DFT results

| formula | symmetry | theory | result |
|---|---|---|---|
| La2Pt3Zn | #69 | r²SCAN | unscreened Drude plasma frequency ħω_p 3.46 eV; minimum unscreened ħω_p over polarizations 3.18 eV; lowest plasmon energy 11.37 eV; solar-weighted absorptance of an optically thick sample 47 %; visible transmittance T_vis at a film thickness of 10 nm 30 %; hyperbolic spectral bandwidth Δ(ħω) 0.00 eV |
| LaY3Sb4 | Cmmm | r2SCAN+rVV10 | unscreened Drude plasma frequency ħω_p 1.84 eV; lowest plasmon energy 14.61 eV; solar-weighted absorptance of an optically thick sample 60 %; visible transmittance T_vis at a film thickness of 10 nm 36 %; hyperbolic spectral bandwidth Δ(ħω) 0.00 eV; average imaginary part of the interband relative permittivity (800–2500 nm) 9.1 |
| Er2Rh3Ge | #166 | r²SCAN | unscreened Drude plasma frequency ħω_p 4.42 eV; minimum unscreened ħω_p over polarizations 3.46 eV; lowest plasmon energy 15.53 eV; −ε′/ε″ (633 nm) 0.06; solar-weighted absorptance of an optically thick sample 40 %; visible transmittance T_vis at a film thickness of 10 nm 20 % |
| PdTl2 | #140 | r²SCAN | unscreened Drude plasma frequency ħω_p 5.13 eV; minimum unscreened ħω_p over polarizations 4.41 eV; lowest plasmon energy 11.10 eV; −ε′/ε″ (633 nm) 1.0; solar-weighted absorptance of an optically thick sample 29 %; visible transmittance T_vis at a film thickness of 10 nm 27 % |